First-principles data

Q: What does r2SCAN+rVV10 give for cation-codoped polar orthorhombic HfO2 containing La (12.5% of cation sites) and Nb (12.5% of cation sites) (0 GPa, Hf24La4Nb4O64 quasirandom supercell, single configuration) (remark: not checked against measurements)?
A: The calculated E_g (counting any defect levels) is 3.41 eV.

Q: What does r²SCAN give for an In atom (bonded to 5 O; to 6 O without the defect; 2.83 Å from the defect) at an O vacancy (charge 0; the missing O was bonded to 4 In; nearest metals In at 1.8 Å, In at 2.0 Å, In at 2.8 Å, In at 2.8 Å and In at 3.7 Å) in non-crystalline In-Zn oxide of metal composition In:Zn = 5:1 (remark: not checked against measurements; a learned potential made the glass; the structure isn't a minimum in HSE06; it may ionize in a larger cell; includes a lasting rearrangement of the glass; with the core hole its sign may differ)?
A: The initial-state In 1s core-level shift (CLS) from the mean In binding energy in the defect-free film is 0.06 eV and the In 1s BE shift (initial state only, same atom, defective minus pristine) is 0.14 eV.